{"formula": "hydroxylated α-Al2O3(0001), with 15.3 bridging OH per nm²", "case": "Al atom (in AlCl2; bonded to 2 Cl, and to 3 O of the surface) of the adsorbed product of the step O-H* + AlCl3 → O-AlCl2* + HCl, coverage 0.73 per nm²", "xc": "HSE06 ΔSCF on r2SCAN+rVV10 geometries", "remark": "its lab check passed, but had no case like this; its calibration, in a metal, may not carry over; the product may have lower forms", "core-level Al 2p3/2 binding energy (from the vacuum level of the adsorbate-free surface, calibrated to one measured line) [eV]": 78.61}
{"formula": "pristine RuAl(110)", "case": "surface Al atom (bonded to 6 Ru and 3 Al, and to N of the adsorbate; level with the adsorbate-free surface's top heavy atom) beside adsorbed atomic N, areal coverage of 1.00 per square nanometer", "xc": "PBEsol ΔSCF on r2SCAN+rVV10 geometries", "remark": "its lab check passed, but had no case like this; its calibration, in a metal, may not carry over", "core-level Al 2p3/2 binding energy (from the Fermi level, calibrated to one measured line) [eV]": 72.25}
{"formula": "bare Al(111) surface", "case": "surface Al atom (bonded to 9 Al, and to Mo of the adsorbate; 0.1 Å above the adsorbate-free surface's top heavy atom; one of 3 alike) beside the adsorbed product of the step Mo(CO)6 → Mo(CO)5* + CO*, areal coverage of 0.91 per square nanometer", "xc": "RPBE ΔSCF on r2SCAN+rVV10 geometries", "remark": "its lab check passed, but had no case like this; the product may have lower forms", "core-level Al 2p3/2 binding energy (from the Fermi level, calibrated to one measured line) [eV]": 72.79, "core-level Al 2p3/2 binding-energy shift (relative to the substrate's own line) [eV]": 0.15}
{"formula": "pristine AlN(101̄0)", "case": "surface Al atom (bonded to 3 N, and to O of the adsorbate; level with the adsorbate-free surface's top heavy atom) beside intact adsorbed acetic acid, areal coverage of 1.08 per square nanometer", "xc": "PBEsol ΔSCF on r2SCAN+rVV10 geometries", "remark": "its lab check passed, but had no case like this; its calibration, in a metal, may not carry over; at best metastable, as a reacted form is lower", "core-level Al 2p3/2 binding energy (from the vacuum level of the adsorbate-free surface, calibrated to one measured line) [eV]": 77.97}